First-principles data

interface between Ba (110) and anti-CdI2-type Nb2C (01−12)
functional: r2SCAN+rVV10
interfacial cleavage energy: 1.59 J m⁻²
adhesion work (no more than twice the surface energy of the metal): 0.798 J m⁻²
Young's contact angle: 0 deg
interfacial spacing d: 2.30 Å

F-43m AlP(110) on Fm-3m CaTe(100)
functional: r2SCAN+rVV10
work of separation (WoS): 0.340 J m⁻²
minimum interfacial distance: 2.82 Å
interfacial dipole: 0.879 eV

Fm-3m RbBr(110) on P42/mnm Bi2MgO6(110), fit 2
functional: r2SCAN+rVV10
work of separation (WoS): 0.678 J m⁻²
minimum interfacial distance: 2.55 Å
interfacial dipole: -2.60 eV

Pm-3m YMg (100) grown on P-3m1 SiTe2 (01-11)
functional: r2SCAN+rVV10
work of separation (WoS): 3.43 J m⁻²
minimum interfacial distance: 2.70 Å
work function of YMg minus that of SiTe2: -1.70 eV

Pm-3m FeNi3(100) on Fm-3m Cs2ZrCl6(100)
functional: r2SCAN+rVV10
remark: this method failed a lab check: work of separation
work of separation (WoS): 0.313 J m⁻²

C2/c Ta2O5(100) on Fd-3m MgAl2O4(111)
functional: r2SCAN+rVV10
work of separation (WoS): 2.11 J m⁻²
minimum interfacial distance: 1.85 Å
interfacial dipole: 2.40 eV

Fm-3m Cu (111) grown on Fm-3m ScN (100), lattice match 2
functional: r2SCAN+rVV10
remark: this method failed a lab check: work of separation
work of separation (WoS): 1.58 J m⁻²

R-3m B (10-11) grown on C2/m Lu2Si2O7 (010)
functional: r2SCAN+rVV10
work of separation (WoS): 2.56 J m⁻²
minimum interfacial distance: 1.44 Å
interfacial dipole: 2.65 eV

P-3m1 SrMg2As2(10-11) on I-42d CuInSe2(110), fit 2
functional: r2SCAN+rVV10
work of separation (WoS): 0.542 J m⁻²
minimum interfacial distance: 2.45 Å
interfacial dipole: -1.27 eV

Im-3m Mo (100) grown on Fm-3m Pd (100), lattice match 2
functional: r2SCAN+rVV10
work of separation (WoS): 4.71 J m⁻²
minimum interfacial distance: 2.49 Å
work function of Mo minus that of Pd: -1.05 eV

Pm-3m LaAlO3 (110) grown on I-43d Bi4Si3O12 (110)
functional: r2SCAN+rVV10
work of separation (WoS): 1.36 J m⁻²
minimum interfacial distance: 1.88 Å
interfacial dipole: 0.801 eV

R-3c Fe2O3 (01-12) grown on P63mc ZnO (11-20)
functional: r2SCAN+rVV10
work of separation (WoS): 2.17 J m⁻²
minimum interfacial distance: 1.95 Å
interfacial dipole: 0.110 eV

Fm-3m NdS (100) grown on Fm-3m BaSe (100)
functional: r2SCAN+rVV10
remark: this method failed a lab check: work of separation
work of separation (WoS): 0.516 J m⁻²

P6/mmm SrAg5(0001) on Fddd TiSi2(001), fit 2
functional: r2SCAN+rVV10
work of separation (WoS): 1.95 J m⁻²
minimum interfacial distance: 2.66 Å
work function of SrAg5 minus that of TiSi2: 0.643 eV

Fm-3m Al(100) on Pm-3m KMgF3(100)
functional: r2SCAN+rVV10
remark: this method failed a lab check: work of separation
work of separation (WoS): 0.364 J m⁻²

Amm2 BaTiO3(100) on Fm-3m BaS(100)
functional: r2SCAN+rVV10
work of separation (WoS): 0.764 J m⁻²
minimum interfacial distance: 2.35 Å
interfacial dipole: 1.10 eV

I-42d AgInSe2 (110) grown on Fm-3m RbH (110)
functional: r2SCAN+rVV10
work of separation (WoS): 1.01 J m⁻²
minimum interfacial distance: 1.77 Å
interfacial dipole: 3.28 eV

C2/m TaSb2 (10-1) grown on Pm-3m ZrIr3 (111)
functional: r2SCAN+rVV10
work of separation (WoS): 2.54 J m⁻²
minimum interfacial distance: 2.53 Å
work function of TaSb2 minus that of ZrIr3: 0.0825 eV

R-3m Sb (0001) grown on I4/mcm TiSb2 (110)
functional: r2SCAN+rVV10
work of separation (WoS): 1.01 J m⁻²
minimum interfacial distance: 2.75 Å
work function of Sb minus that of TiSb2: -0.524 eV

P-4m2 InGaSb2 (100) [zincblende (110)] grown on I4/mmm Na2HgO2 (001)
functional: r2SCAN+rVV10
work of separation (WoS): 0.214 J m⁻²
minimum interfacial distance: 3.17 Å
interfacial dipole: 0.558 eV

Pnma MoO3(100) on Immm CsO(011)
functional: r2SCAN+rVV10
work of separation (WoS): 0.779 J m⁻²
minimum interfacial distance: 2.98 Å
interfacial dipole: 4.70 eV

R-3m BaTiF6 (01-12) grown on Pca21 HfO2 (110), lattice match 2
functional: r2SCAN+rVV10
work of separation (WoS): 1.73 J m⁻²
minimum interfacial distance: 1.84 Å
interfacial dipole: 0.871 eV

P-62m NaO(10-10) on R-3m CaCN2(01-12)
functional: r2SCAN+rVV10
work of separation (WoS): 0.857 J m⁻²
minimum interfacial distance: 2.31 Å
interfacial dipole: -0.535 eV

Cmce P (010) grown on Fm-3m PbS (100)
functional: r2SCAN+rVV10
work of separation (WoS): 0.413 J m⁻²
minimum interfacial distance: 3.37 Å
interfacial dipole: 0.151 eV